{"compound": "tetragonal LiRh₂Si₂", "space_group": "P4/mbm, no. 127", "system": "valence-band holes", "method": "r²SCAN + SOC", "remark": "The undoped crystal's own electrons and holes change the coefficient by 10 μV/K or more up to 10²¹ per cm³ at 300 K, up to 10²¹ at 600 K and up to 10²¹ at 900 K, and the second set's often at heavier doping and lower temperature too. Those values hang on the overlap, and on giving electrons and holes the same relaxation time. HSE06 gives these bands no gap", "600 K Seebeck coefficient when doped to 1e+18 carriers per cubic centimeter [μV K⁻¹]": 5, "600 K Seebeck coefficient when doped to 1e+19 carriers per cubic centimeter [μV K⁻¹]": 5, "600 K Seebeck coefficient when doped to 1e+20 carriers per cubic centimeter [μV K⁻¹]": 6, "600 K Seebeck coefficient when doped to 1e+21 carriers per cubic centimeter [μV K⁻¹]": 7}
{"compound": "hexagonal Y₃Rh₉Sn₃Si₂", "space_group": "P-62m, no. 189", "system": "valence-band holes", "method": "HSE06 + SOC", "600 K Seebeck coefficient when doped to 1e+18 carriers per cubic centimeter [μV K⁻¹]": -10, "600 K Seebeck coefficient when doped to 1e+19 carriers per cubic centimeter [μV K⁻¹]": -10, "600 K Seebeck coefficient when doped to 1e+20 carriers per cubic centimeter [μV K⁻¹]": -8, "600 K Seebeck coefficient when doped to 1e+21 carriers per cubic centimeter [μV K⁻¹]": 5}